DFT results

Zr3Pt2AuZn3 [P-62m, No. 189] by DFT (r2SCAN) => formation energy per atom -0.81 eV per atom
Li3Nd3W2O12 [Ia-3d, No. 230] by DFT (r2SCAN) => formation energy per atom -2.96 eV per atom
LaRhGeF [P4/nmm, No. 129] by DFT (r2SCAN) => formation energy per atom -2.13 eV per atom
Nb2CrRu [Fm-3m, No. 225] by DFT (r2SCAN) => formation energy per atom -0.14 eV per atom
V3Rh3Ir2 [Immm, No. 71] by DFT (r2SCAN) => formation energy per atom -0.43 eV per atom
Ba4Sr3Zn [P4/mmm] by DFT (r2SCAN) => formation energy per atom -0.06 eV per atom
CoNiRh2 [P4/mmm] by DFT (r2SCAN) => formation energy per atom 0.00 eV per atom
Rb2CaCdSb2 [Ibam, No. 72] by r²SCAN+rVV10 => formation energy per atom -0.76 eV per atom
GdSb5O12 [R-3m, No. 166] by DFT (r2SCAN) => formation energy per atom -1.84 eV per atom
Rb2MgCl4 [I4/mmm, No. 139] by r²SCAN+rVV10 => formation energy per atom -2.31 eV per atom
ScPdAgAl [F-43m, No. 216] by DFT (r2SCAN) => formation energy per atom -0.63 eV per atom
NiCO3 [R-3c] by r²SCAN+U => formation energy per atom -1.51 eV per atom; vs measured: formation enthalpy = -682.2 kJ/mol, or -1.414 eV/atom (298 K)
orthorhombic perovskite BaHfS3 by DFT (r2SCAN) => formation energy per atom -2.14 eV per atom
Hf6PdGa2 [P-62m, No. 189] by DFT (r2SCAN) => formation energy per atom -0.44 eV per atom
La3Co2Ga2N3 [I4/mmm, No. 139] by DFT (r2SCAN) => formation energy per atom -0.94 eV per atom
Ba3SbO6 [R-3] by DFT (r2SCAN) => formation energy per atom -2.39 eV per atom
Zr8Co3Pd [C222, No. 21] by DFT (r2SCAN) => formation energy per atom -0.23 eV per atom
Ag3CuPd3O8 [C2/m, No. 12] by DFT (r2SCAN) => formation energy per atom -0.41 eV per atom
PtAgAu [C2/m, No. 12] by DFT (r2SCAN) => formation energy per atom -0.02 eV per atom
Ba6Si2Bi [Immm] by DFT (r2SCAN) => formation energy per atom -0.59 eV per atom
Li2CePuCl8 [P2/m] by r²SCAN+U => formation energy per atom -2.33 eV per atom
TiV2Cl6 [C2/m] by r²SCAN+U+rVV10 => formation energy per atom -1.71 eV per atom
NaBiMnCl6 [P-31c, No. 163] by r²SCAN+U+rVV10 => formation energy per atom -1.52 eV per atom
CaYPd4Ge2 [P-6m2, No. 187] by DFT (r2SCAN) => formation energy per atom -0.78 eV per atom
Ca3Co2Ga9 [Immm, No. 71] by DFT (r2SCAN) => formation energy per atom -0.39 eV per atom
BaCu2Zn3 [Cmcm, No. 63] by DFT (r2SCAN) => formation energy per atom -0.19 eV per atom
TiTa6C3S6 [C2/m] by DFT (r2SCAN) => formation energy per atom -1.12 eV per atom
NaLiPdF5 [C2/c, No. 15] by DFT (r2SCAN) => formation energy per atom -2.30 eV per atom
Rb5AuO [C2/c, No. 15] by DFT (r2SCAN) => formation energy per atom -0.54 eV per atom
V4Co5 [I4/mmm] by DFT (r2SCAN) => formation energy per atom -0.02 eV per atom
Mg2Co5GeB2 [P4/mbm, No. 127] by DFT (r2SCAN) => formation energy per atom -0.20 eV per atom
Pt3Si4 [C2/m] by DFT (r2SCAN) => formation energy per atom -0.54 eV per atom